DFT results

An Au_Zn center in rhombohedral indium gallium zinc oxide (ZnInGaO4) (space group R3m) was studied in DD-RSH-CAM (remark: this method missed its lab check on levels), where its luminescence band width at 300 K for capture of a hole by the defect with charge 0 equals 0.72 eV. Within DD-RSH-CAM, interstitial W in BN (space group F-43m) (remark: a lower state may be missing; not converged with the cell's size; this method missed its lab check on levels) is found to have a full width at half maximum of the emission band at 300 K for electron capture at charge +1 of 0.63 eV. Within DD-RSH-CAM, a B_i center in B-tantalum pentoxide (remark: a lower state may be missing; a less sure level; this method missed its lab check on levels) is found to have a luminescence band width at 300 K for capture of a hole by the defect with charge +2 of 0.71 eV. Y on Sn's site in rutile SnO2 (space group P42/mnm) was studied in DD-RSH-CAM (remark: a lower state may be missing; this method missed its lab check on levels), where its full width at half maximum of the emission band at 300 K for electron capture at charge 0 equals 0.71 eV. Within DD-RSH-CAM, a Si_Se center in γ-indium monoselenide (on the 3a site with 3 In neighbours at a mean 2.65 Å) is found to have a full width at half maximum of the emission band at 300 K for electron capture at charge 0 of 0.24 eV. Ru on Al's site in YAl3N4 (space group Cm) (an ordered alloy, on the 2a site with 4 N neighbours at a mean 1.95 Å) was studied in DD-RSH-CAM, where its luminescence band width at 300 K for capture of a hole by the defect with charge 0 equals 0.61 eV. A Cr_Ga center in zincblende gallium phosphide was studied in DD-RSH-CAM (remark: this method missed its lab check on levels), where its full width at half maximum of the emission band at 300 K for electron capture at charge 0 equals 0.25 eV. Within DD-RSH-CAM, a Ni_Si center in zincblende silicon carbide (remark: this method missed its lab check on levels) is found to have a full width at half maximum of the emission band at 300 K for electron capture at charge 0 of 0.36 eV. Mo on Al's site in YAG (Y3Al5O12) (space group Ia-3d) (on the 16a site with 6 O neighbours at a mean 1.92 Å) was studied in DD-RSH-CAM, where its luminescence band width at 300 K for capture of a hole by the defect with charge 0 equals 0.77 eV. A Mo_i center in monoclinic InAl7N8 (space group Cm) (an ordered alloy) was studied in DFT-HSE06 (remark: a lower state may be missing; this method missed its lab check on levels), where its luminescence band width at 300 K for capture of a hole by the defect with charge +1 equals 0.56 eV. Within DD-RSH-CAM, W on Zr's site in ZrO2 (space group Pca21) is found to have a luminescence band width at 300 K for capture of a hole by the defect with charge +1 of 0.73 eV. Vanadium (V, which isn't a vacancy) on Ca's site in CaF2 (space group Fm-3m) was studied in DFT-HSE06 (remark: this method missed its lab check on levels), where its luminescence band width at 300 K for capture of a hole by the defect with charge 0 equals 0.87 eV. A Sn_Nb center in ferroelectric lithium niobate (space group R3c) was studied in DD-RSH-CAM (remark: a charge may not be stable; this method missed its lab check on levels), where its full width at half maximum of the emission band at 300 K for electron capture at charge 0 equals 0.81 eV. Within DFT-HSE06, a Fe_i center in sinoite (disilicon dinitride oxide) (remark: a lower state may be missing; this method missed its lab check on levels) is found to have a full width at half maximum of the emission band at 300 K for electron capture at charge +2 of 0.64 eV. A Ge_S center in greenockite (cadmium sulfide) was studied in DFT-HSE06 (remark: a charge may not be stable), where its luminescence band width at 300 K for capture of a hole by the defect with charge 0 equals 0.38 eV. A Sn_As center in monoclinic arsenic triselenide (space group P21/c) (on the 4e site with 3 Se neighbours at a mean 2.42 Å) was studied in DFT-HSE06 (remark: a charge may not be stable; not checked against measurements), where its full width at half maximum of the emission band at 300 K for electron capture at charge 0 equals 0.35 eV. Within DD-RSH-CAM, Ni on Al's site in alpha-AlF3 (space group R-3c) (remark: this method missed its lab check on levels) is found to have a full width at half maximum of the emission band at 300 K for electron capture at charge 0 of 0.92 eV. Within DD-RSH-CAM, an Ir_Hf center in orthorhombic hafnium oxide (HfO2) (space group Pca21) is found to have a full width at half maximum of the emission band at 300 K for electron capture at charge 0 of 0.65 eV. A N_O center in monoclinic HZO (HfZrO4) (space group P21) (an ordered alloy, on the 2a site with 2 Zr + 1 Hf + 1 O neighbours at a mean 2.21 Å) was studied in DD-RSH-CAM (remark: this method missed its lab check on levels), where its full width at half maximum of the emission band at 300 K for electron capture at charge 0 equals 0.70 eV. Within DFT-HSE06, a P_i center in α-silicon nitride (remark: a lower state may be missing; this method missed its lab check on levels) is found to have a luminescence band width at 300 K for capture of a hole by the defect with charge -1 of 0.72 eV. A Sn_S center in molybdenite (molybdenum disulfide) (space group P63/mmc) was studied in DFT-HSE06, where its full width at half maximum of the emission band at 300 K for electron capture at charge 0 equals 0.22 eV. Co on Ti's site in tetragonal PbTiO3 (space group P4mm) was studied in DD-RSH-CAM (remark: a charge may not be stable; this method missed its lab check on levels), where its full width at half maximum of the emission band at 300 K for electron capture at charge -1 equals 0.81 eV. Within DD-RSH-CAM, a Mn_i center in wurtzite aluminum nitride (remark: a lower state may be missing; this method missed its lab check on levels) is found to have a luminescence band width at 300 K for capture of a hole by the defect with charge +1 of 0.64 eV. A Cu_i center in ceria (CeO2) was studied in DD-RSH-CAM (remark: a lower state may be missing; this method missed its lab check on levels), where its luminescence band width at 300 K for capture of a hole by the defect with charge +1 equals 0.70 eV.